Computed values

Zr10AlIn6Sn (P-31m) / TPSS / formation energy from the elements: -0.37 eV per atom
Li4SbTaO6 (C2) / r2SCAN meta-GGA (remark: doubtful: it includes the strain energy of another functional's geometry) / formation energy from the elements: -2.27 eV per atom
Mn5O8 (C2/m) / GGA-PBEsol / formation energy from the elements: -1.74 eV per atom
GaSb3As4 (R3m) / GGA-PBE / formation energy from the elements: 0.03 eV per atom
WTi4C5 (R-3m) / GGA-PBE / formation energy from the elements: -0.75 eV per atom
Cu2PtNi (R3m) / GGA-PBEsol / formation energy from the elements: -0.01 eV per atom
Ba2HfTiO6 (Fm-3m) / GGA-PBEsol / formation energy from the elements: -3.35 eV per atom
Mn3SnAs (R-3m) / DFT-LDA (remark: not the ground state; doubtful: it includes the strain energy of another functional's geometry) / formation energy from the elements: 0.55 eV per atom
CsGe (Cmcm) / GGA-PBEsol / formation energy from the elements: -0.12 eV per atom
Ni4AgCuSn2 (R-3m) / PW91 / formation energy from the elements: -0.03 eV per atom
Si6C5Ge (P31m) / GGA-PBE / formation energy from the elements: 0.00 eV per atom
Hf3Si3N8 (Pm) / MACE-MPA-0 (machine-learned potential) / formation energy from the elements: -1.23 eV per atom